Calculated properties

Calculations on amorphous Zn65In25Al10 oxide with r2SCAN+rVV10 (remark: a learned potential made the glass) yield a Cahill-Pohl minimum thermal conductivity at 300 K of 0.95 W/(m K), a Cahill-Pohl minimum thermal conductivity at high temperature of 1.1 W/(m K), a longitudinal speed of sound of 5.22 km/s and a transverse speed of sound of 2.55 km/s. With r2SCAN+rVV10, we obtain for glassy silicon yttrium oxynitride (Y/(Si+Y) = 0.05, N/(N+O) = 0.7) (remark: a learned potential made the glass) a Cahill-Pohl minimum thermal conductivity at 300 K of 1.5 W/(m K), a Cahill-Pohl minimum thermal conductivity at high temperature of 2.1 W/(m K), a longitudinal speed of sound of 8.84 km/s and a transverse speed of sound of 5.07 km/s. With r2SCAN+rVV10, we obtain for glassy Ta0.48Hf0.26Al0.15Nb0.11O2.22 (remark: a learned potential made the glass) a Cahill-Pohl minimum thermal conductivity at 300 K of 0.80 W/(m K), a Cahill-Pohl minimum thermal conductivity at high temperature of 0.87 W/(m K), a longitudinal speed of sound of 4.20 km/s and a transverse speed of sound of 2.30 km/s. Calculations on glassy Si-C (36 at.% C, balance Si, mass density 2.618 g cm⁻³) with r2SCAN+rVV10 (remark: a learned potential made the glass) yield a Cahill-Pohl minimum thermal conductivity at 300 K of 1.4 W/(m K), a Cahill-Pohl minimum thermal conductivity at high temperature of 1.9 W/(m K), a longitudinal speed of sound of 9.05 km/s and a transverse speed of sound of 5.64 km/s. With r2SCAN+rVV10, we obtain for glassy Se0.57Ge0.17Si0.14Te0.12 (remark: a learned potential made the glass; its conductivities tend to be high) a Cahill-Pohl minimum thermal conductivity at 300 K of 0.25 W/(m K), a Cahill-Pohl minimum thermal conductivity at high temperature of 0.25 W/(m K), a longitudinal speed of sound of 2.19 km/s and a transverse speed of sound of 1.21 km/s. With r2SCAN+rVV10, we obtain for glassy hafnium yttrium oxynitride (Y/(Hf+Y) = 0.3, N/(N+O) = 0.4) (remark: a learned potential made the glass) a Cahill-Pohl minimum thermal conductivity at 300 K of 0.87 W/(m K), a Cahill-Pohl minimum thermal conductivity at high temperature of 0.96 W/(m K), a longitudinal speed of sound of 4.86 km/s and a transverse speed of sound of 2.50 km/s. Calculations on glassy Se0.59Ge0.23Sb0.18 with r2SCAN+rVV10 (remark: a learned potential made the glass; its conductivities tend to be high) yield a Cahill-Pohl minimum thermal conductivity at 300 K of 0.29 W/(m K), a Cahill-Pohl minimum thermal conductivity at high temperature of 0.29 W/(m K), a longitudinal speed of sound of 2.38 km/s and a transverse speed of sound of 1.32 km/s. Calculations on glassy Se0.87Te0.08Sb0.05 with r2SCAN+rVV10 (remark: a learned potential made the glass; its conductivities tend to be high) yield a Cahill-Pohl minimum thermal conductivity at 300 K of 0.23 W/(m K), a Cahill-Pohl minimum thermal conductivity at high temperature of 0.23 W/(m K), a longitudinal speed of sound of 2.01 km/s and a transverse speed of sound of 1.08 km/s. Calculations on amorphous Si50Al35Sr15 oxynitride with 11% N with r2SCAN+rVV10 (remark: a learned potential made the glass) yield a Cahill-Pohl minimum thermal conductivity at 300 K of 1.1 W/(m K), a Cahill-Pohl minimum thermal conductivity at high temperature of 1.3 W/(m K), a longitudinal speed of sound of 6.08 km/s and a transverse speed of sound of 3.45 km/s. Calculations on glassy Ti0.71Zr0.29Ox with r2SCAN+rVV10 (remark: a learned potential made the glass) yield a Cahill-Pohl minimum thermal conductivity at 300 K of 1.2 W/(m K), a Cahill-Pohl minimum thermal conductivity at high temperature of 1.4 W/(m K), a longitudinal speed of sound of 6.46 km/s and a transverse speed of sound of 3.34 km/s. With r2SCAN+rVV10, we obtain for glassy Hf0.5Zr0.29Y0.21O1.9 (remark: a learned potential made the glass) a Cahill-Pohl minimum thermal conductivity at 300 K of 0.95 W/(m K), a Cahill-Pohl minimum thermal conductivity at high temperature of 1.1 W/(m K), a longitudinal speed of sound of 5.17 km/s and a transverse speed of sound of 2.69 km/s. Calculations on amorphous Ge55Ta45 oxide with r2SCAN+rVV10 (remark: a learned potential made the glass) yield a Cahill-Pohl minimum thermal conductivity at 300 K of 0.76 W/(m K), a Cahill-Pohl minimum thermal conductivity at high temperature of 0.82 W/(m K), a longitudinal speed of sound of 3.97 km/s and a transverse speed of sound of 2.27 km/s. With r2SCAN+rVV10, we obtain for amorphous Ge35As33Se32 (remark: a learned potential made the glass; its conductivities tend to be high) a Cahill-Pohl minimum thermal conductivity at 300 K of 0.38 W/(m K), a Cahill-Pohl minimum thermal conductivity at high temperature of 0.39 W/(m K), a longitudinal speed of sound of 2.95 km/s and a transverse speed of sound of 1.63 km/s. Calculations on amorphous Zr63Ta20La17 oxide with r2SCAN+rVV10 (remark: a learned potential made the glass) yield a Cahill-Pohl minimum thermal conductivity at 300 K of 0.94 W/(m K), a Cahill-Pohl minimum thermal conductivity at high temperature of 1.1 W/(m K), a longitudinal speed of sound of 5.20 km/s and a transverse speed of sound of 2.70 km/s. Calculations on amorphous C65H21Si14 at 1.864 g/cm³ with r2SCAN+rVV10 (remark: a learned potential made the glass) yield a Cahill-Pohl minimum thermal conductivity at 300 K of 1.5 W/(m K), a Cahill-Pohl minimum thermal conductivity at high temperature of 2.1 W/(m K), a longitudinal speed of sound of 8.57 km/s and a transverse speed of sound of 5.00 km/s. Calculations on glassy Hf0.4Zr0.35Al0.25O1.88 with r2SCAN+rVV10 (remark: a learned potential made the glass) yield a Cahill-Pohl minimum thermal conductivity at 300 K of 1.0 W/(m K), a Cahill-Pohl minimum thermal conductivity at high temperature of 1.1 W/(m K), a longitudinal speed of sound of 5.36 km/s and a transverse speed of sound of 2.77 km/s. Calculations on glassy Se0.56Ge0.44 with r2SCAN+rVV10 (remark: a learned potential made the glass; its conductivities tend to be high) yield a Cahill-Pohl minimum thermal conductivity at 300 K of 0.32 W/(m K), a Cahill-Pohl minimum thermal conductivity at high temperature of 0.33 W/(m K), a longitudinal speed of sound of 2.59 km/s and a transverse speed of sound of 1.40 km/s. Calculations on glassy Hf0.6Si0.21Al0.19O1.91 with r2SCAN+rVV10 (remark: a learned potential made the glass) yield a Cahill-Pohl minimum thermal conductivity at 300 K of 0.95 W/(m K), a Cahill-Pohl minimum thermal conductivity at high temperature of 1.1 W/(m K), a longitudinal speed of sound of 4.94 km/s and a transverse speed of sound of 2.64 km/s. With r2SCAN+rVV10, we obtain for amorphous Sb57Te43 (remark: a learned potential made the glass; its conductivities tend to be high) a Cahill-Pohl minimum thermal conductivity at 300 K of 0.25 W/(m K), a Cahill-Pohl minimum thermal conductivity at high temperature of 0.25 W/(m K), a longitudinal speed of sound of 2.31 km/s and a transverse speed of sound of 1.25 km/s. With r2SCAN+rVV10, we obtain for glassy Zr0.59Si0.41Ox (remark: a learned potential made the glass) a Cahill-Pohl minimum thermal conductivity at 300 K of 1.0 W/(m K), a Cahill-Pohl minimum thermal conductivity at high temperature of 1.2 W/(m K), a longitudinal speed of sound of 5.50 km/s and a transverse speed of sound of 3.08 km/s. With r2SCAN+rVV10, we obtain for glassy silicon lanthanum aluminum oxynitride (La/(Si+La+Al) = 0.19, Al/(Si+La+Al) = 0.14, N/(N+O) = 0.6) (remark: a learned potential made the glass) a Cahill-Pohl minimum thermal conductivity at 300 K of 1.2 W/(m K), a Cahill-Pohl minimum thermal conductivity at high temperature of 1.5 W/(m K), a longitudinal speed of sound of 6.97 km/s and a transverse speed of sound of 3.90 km/s. With r2SCAN+rVV10, we obtain for glassy Se0.61Te0.16In0.13Ge0.1 (remark: a learned potential made the glass; its conductivities tend to be high) a Cahill-Pohl minimum thermal conductivity at 300 K of 0.27 W/(m K), a Cahill-Pohl minimum thermal conductivity at high temperature of 0.27 W/(m K), a longitudinal speed of sound of 2.29 km/s and a transverse speed of sound of 1.23 km/s. With r2SCAN+rVV10, we obtain for glassy N-Si (45 at.% Si, balance N, mass density 2.805 g cm⁻³) (remark: a learned potential made the glass) a Cahill-Pohl minimum thermal conductivity at 300 K of 1.5 W/(m K), a Cahill-Pohl minimum thermal conductivity at high temperature of 2.3 W/(m K), a longitudinal speed of sound of 9.89 km/s and a transverse speed of sound of 5.98 km/s. Calculations on glassy Si0.81Y0.13La0.06O1.9 with r2SCAN+rVV10 (remark: a learned potential made the glass) yield a Cahill-Pohl minimum thermal conductivity at 300 K of 0.95 W/(m K), a Cahill-Pohl minimum thermal conductivity at high temperature of 1.1 W/(m K), a longitudinal speed of sound of 5.19 km/s and a transverse speed of sound of 3.04 km/s. Calculations on glassy Si0.61P0.25Al0.14O2.06 with r2SCAN+rVV10 (remark: a learned potential made the glass; the cells have voids) yield a Cahill-Pohl minimum thermal conductivity at 300 K of 0.99 W/(m K), a Cahill-Pohl minimum thermal conductivity at high temperature of 1.1 W/(m K), a longitudinal speed of sound of 5.41 km/s and a transverse speed of sound of 3.30 km/s. Calculations on glassy In0.57Al0.3Zr0.13O1.57 with r2SCAN+rVV10 (remark: a learned potential made the glass) yield a Cahill-Pohl minimum thermal conductivity at 300 K of 1.0 W/(m K), a Cahill-Pohl minimum thermal conductivity at high temperature of 1.2 W/(m K), a longitudinal speed of sound of 5.55 km/s and a transverse speed of sound of 2.82 km/s. With r2SCAN+rVV10, we obtain for glassy Se0.6Ge0.19In0.16As0.05 (remark: a learned potential made the glass; its conductivities tend to be high) a Cahill-Pohl minimum thermal conductivity at 300 K of 0.31 W/(m K), a Cahill-Pohl minimum thermal conductivity at high temperature of 0.32 W/(m K), a longitudinal speed of sound of 2.55 km/s and a transverse speed of sound of 1.39 km/s. With r2SCAN+rVV10, we obtain for glassy C-Si (6 at.% Si, balance C, mass density 2.103 g cm⁻³) (remark: a learned potential made the glass) a Cahill-Pohl minimum thermal conductivity at 300 K of 1.7 W/(m K), a Cahill-Pohl minimum thermal conductivity at high temperature of 2.8 W/(m K), a longitudinal speed of sound of 11.1 km/s and a transverse speed of sound of 6.49 km/s. Calculations on glassy Hf0.56Ta0.27Al0.17O2.05 with r2SCAN+rVV10 (remark: a learned potential made the glass) yield a Cahill-Pohl minimum thermal conductivity at 300 K of 0.93 W/(m K), a Cahill-Pohl minimum thermal conductivity at high temperature of 1.0 W/(m K), a longitudinal speed of sound of 4.80 km/s and a transverse speed of sound of 2.53 km/s. With r2SCAN+rVV10, we obtain for amorphous Zr80Mg12Sr8 oxynitride with 17% N (remark: a learned potential made the glass) a Cahill-Pohl minimum thermal conductivity at 300 K of 1.0 W/(m K), a Cahill-Pohl minimum thermal conductivity at high temperature of 1.2 W/(m K), a longitudinal speed of sound of 5.75 km/s and a transverse speed of sound of 3.04 km/s. Calculations on glassy hafnium zirconium oxynitride (Zr/(Hf+Zr) = 0.09, N/(N+O) = 0.46) with r2SCAN+rVV10 (remark: a learned potential made the glass) yield a Cahill-Pohl minimum thermal conductivity at 300 K of 0.91 W/(m K), a Cahill-Pohl minimum thermal conductivity at high temperature of 1.0 W/(m K), a longitudinal speed of sound of 4.94 km/s and a transverse speed of sound of 2.54 km/s. With r2SCAN+rVV10, we obtain for glassy Ti0.61Bi0.39O1.8 (remark: a learned potential made the glass) a Cahill-Pohl minimum thermal conductivity at 300 K of 0.82 W/(m K), a Cahill-Pohl minimum thermal conductivity at high temperature of 0.90 W/(m K), a longitudinal speed of sound of 4.42 km/s and a transverse speed of sound of 2.31 km/s.